formula & symmetry & system & functional & remark & result \\
\hline
TiAl3 & I4/mmm & Cl migration by the interstitial mechanism, in the fastest direction, within the (001) plane & r2SCAN + harmonic transition-state theory & not checked against measurements; most of the impurity would be trapped at vacancies, so a measured diffusivity would be lower & log₁₀ D (D in m²/s) at 100 °C -10.4; log₁₀ D (D in m²/s) at 400 °C -8.6; log₁₀ D (D in m²/s) at 800 °C -7.8; effective activation energy of diffusivity, −k_B d(ln D)/d(1/T), at 400 °C 0.29 eV; base-10 logarithm of the Arrhenius prefactor for diffusion in m²/s at 400 °C -6.5 \\
Cu & Fm-3m & I migration by the interstitial mechanism, at rest I takes a site of Cu and pushes that atom out & r2SCAN+rVV10 + harmonic transition-state theory on rescaled r2SCAN geometries and vibrations & not checked against measurements; the small cell strains the interstitial, raising its energy; the small cell strains the saddle, raising its energy; most of the impurity would be trapped at vacancies, so a measured diffusivity would be lower & log₁₀ D (D in m²/s) at 100 °C -21.4; log₁₀ D (D in m²/s) at 400 °C -15.2; log₁₀ D (D in m²/s) at 800 °C -12.3; effective activation energy of diffusivity, −k_B d(ln D)/d(1/T), at 400 °C 1.03 eV; base-10 logarithm of the Arrhenius prefactor for diffusion in m²/s at 400 °C -7.5 \\
Rh & No. 225 & N_i migration & r2SCAN + harmonic transition-state theory & this method missed its lab check on diffusivities & log₁₀ D (D in m²/s) at 100 °C -23.0; log₁₀ D (D in m²/s) at 400 °C -15.5; log₁₀ D (D in m²/s) at 800 °C -12.1; effective activation energy of diffusivity, −k_B d(ln D)/d(1/T), at 400 °C 1.23 eV; base-10 logarithm of the Arrhenius prefactor for diffusion in m²/s at 400 °C -6.3 \\
Al1 Ru1 & No. 221 & S_i migration & RPBE + harmonic transition-state theory on rescaled r2SCAN geometries and vibrations & not checked against measurements; most of the impurity would be trapped at vacancies, so a measured diffusivity would be lower & log₁₀ D (D in m²/s) at 100 °C -20.9; log₁₀ D (D in m²/s) at 400 °C -14.2; log₁₀ D (D in m²/s) at 800 °C -11.1; effective activation energy of diffusivity, −k_B d(ln D)/d(1/T), at 400 °C 1.11 eV; base-10 logarithm of the Arrhenius prefactor for diffusion in m²/s at 400 °C -5.8 \\
Si2 Ti1 & No. 70 & Cl_i migration, at rest Cl takes a site of Si and pushes that atom out, with a the shortest axis and c the longest, in the fastest direction, along [001] & r2SCAN + harmonic transition-state theory & not checked against measurements; most of the impurity would be trapped at vacancies, so a measured diffusivity would be lower & log₁₀ D (D in m²/s) at 100 °C -24.3; log₁₀ D (D in m²/s) at 400 °C -16.6; log₁₀ D (D in m²/s) at 800 °C -13.1; effective activation energy of diffusivity, −k_B d(ln D)/d(1/T), at 400 °C 1.26 eV; base-10 logarithm of the Arrhenius prefactor for diffusion in m²/s at 400 °C -7.2 \\
Al1 Rh1 & No. 221 & O_i migration & RPBE + harmonic transition-state theory on rescaled r2SCAN geometries and vibrations & not checked against measurements; most of the impurity would be trapped at vacancies, so a measured diffusivity would be lower & log₁₀ D (D in m²/s) at 100 °C -10.9; log₁₀ D (D in m²/s) at 400 °C -8.9; log₁₀ D (D in m²/s) at 800 °C -8.1; effective activation energy of diffusivity, −k_B d(ln D)/d(1/T), at 400 °C 0.32 eV; base-10 logarithm of the Arrhenius prefactor for diffusion in m²/s at 400 °C -6.6 \\
V & No. 229 & O_i migration & RPBE + harmonic transition-state theory on rescaled r2SCAN geometries and vibrations & the same calculation in r2SCAN missed its lab check on diffusivities; run without spin, though r2SCAN would give the crystal moments & log₁₀ D (D in m²/s) at 100 °C -21.8; log₁₀ D (D in m²/s) at 400 °C -15.1; log₁₀ D (D in m²/s) at 800 °C -12.0; effective activation energy of diffusivity, −k_B d(ln D)/d(1/T), at 400 °C 1.11 eV; base-10 logarithm of the Arrhenius prefactor for diffusion in m²/s at 400 °C -6.7 \\
one oxygen atom introduced into the amorphous Ti35Si22N43 structure & - & mean over cells, no tunneling & r2SCAN + harmonic transition-state theory & not checked against measurements; mostly host atoms move at a saddle, so the prefactor is poor; a site's energy may be too low, if the glass itself settled; a most stable site has a host atom moved to another place, and a lower one may have been missed; for H in metallic glasses such barriers are mostly above the measured ones; a learned potential made the glass; may be off by several orders of magnitude & log10 diffusivity (m²/s, 25 °C) -42.7; log10 diffusivity (m²/s, 100 °C) -35.4; log10 diffusivity (m²/s, 400 °C) -22.5 \\
Al3 Sc1 & No. 221 & He_i migration & PBEsol + harmonic transition-state theory on rescaled r2SCAN geometries and vibrations & not checked against measurements; most of the impurity would be trapped at vacancies, so a measured diffusivity would be lower & log₁₀ D (D in m²/s) at 100 °C -18.8; log₁₀ D (D in m²/s) at 400 °C -12.8; log₁₀ D (D in m²/s) at 800 °C -10.0; effective activation energy of diffusivity, −k_B d(ln D)/d(1/T), at 400 °C 0.99 eV; base-10 logarithm of the Arrhenius prefactor for diffusion in m²/s at 400 °C -5.4 \\
Rh1 Si1 & No. 62 & B_i migration, in the fastest direction, along [100] & RPBE + harmonic transition-state theory on rescaled r2SCAN geometries and vibrations & not checked against measurements & log₁₀ D (D in m²/s) at 100 °C -17.9; log₁₀ D (D in m²/s) at 400 °C -12.7; log₁₀ D (D in m²/s) at 800 °C -10.4; effective activation energy of diffusivity, −k_B d(ln D)/d(1/T), at 400 °C 0.85 eV; base-10 logarithm of the Arrhenius prefactor for diffusion in m²/s at 400 °C -6.4 \\
Nb & No. 229 & O_i migration & r2SCAN + harmonic transition-state theory & this method missed its lab check on diffusivities & log₁₀ D (D in m²/s) at 100 °C -22.0; log₁₀ D (D in m²/s) at 400 °C -15.2; log₁₀ D (D in m²/s) at 800 °C -12.1; effective activation energy of diffusivity, −k_B d(ln D)/d(1/T), at 400 °C 1.13 eV; base-10 logarithm of the Arrhenius prefactor for diffusion in m²/s at 400 °C -6.8 \\
Pt & No. 225 & Cl_i migration & RPBE + harmonic transition-state theory on rescaled r2SCAN geometries and vibrations & not checked against measurements; run without spin, though r2SCAN would give the crystal moments; the small cell strains the interstitial, raising its energy; the small cell strains the saddle, raising its energy; most of the impurity would be trapped at vacancies, so a measured diffusivity would be lower & log₁₀ D (D in m²/s) at 100 °C -18.1; log₁₀ D (D in m²/s) at 400 °C -12.8; log₁₀ D (D in m²/s) at 800 °C -10.4; effective activation energy of diffusivity, −k_B d(ln D)/d(1/T), at 400 °C 0.88 eV; base-10 logarithm of the Arrhenius prefactor for diffusion in m²/s at 400 °C -6.3 \\
one oxygen atom introduced into the amorphous Ti42Si8N50 structure & - & mean over cells, no tunneling & RPBE + harmonic transition-state theory on rescaled r2SCAN geometries and vibrations & not checked against measurements; a saddle's energy may be too low, if the glass itself settled; for H in metallic glasses such barriers are mostly above the measured ones; a learned potential made the glass; may be off by several orders of magnitude & log10 diffusivity (m²/s, 25 °C) -49.0; log10 diffusivity (m²/s, 100 °C) -40.5; log10 diffusivity (m²/s, 400 °C) -25.3 \\
Si1 Ti1 & No. 62 & F_i migration, in the fastest direction, along [010] & RPBE + harmonic transition-state theory on rescaled r2SCAN geometries and vibrations & not checked against measurements; most of the impurity would be trapped at vacancies, so a measured diffusivity would be lower & log₁₀ D (D in m²/s) at 100 °C -16.0; log₁₀ D (D in m²/s) at 400 °C -11.7; log₁₀ D (D in m²/s) at 800 °C -9.7; effective activation energy of diffusivity, −k_B d(ln D)/d(1/T), at 400 °C 0.71 eV; base-10 logarithm of the Arrhenius prefactor for diffusion in m²/s at 400 °C -6.3 \\
TiN & Fm-3m & He migration by the interstitial mechanism & r2SCAN+rVV10 + harmonic transition-state theory on rescaled r2SCAN geometries and vibrations & not checked against measurements; most of the impurity would be trapped at vacancies, so a measured diffusivity would be lower & log₁₀ D (D in m²/s) at 100 °C -17.5; log₁₀ D (D in m²/s) at 400 °C -12.4; log₁₀ D (D in m²/s) at 800 °C -10.1; effective activation energy of diffusivity, −k_B d(ln D)/d(1/T), at 400 °C 0.84 eV; base-10 logarithm of the Arrhenius prefactor for diffusion in m²/s at 400 °C -6.1 \\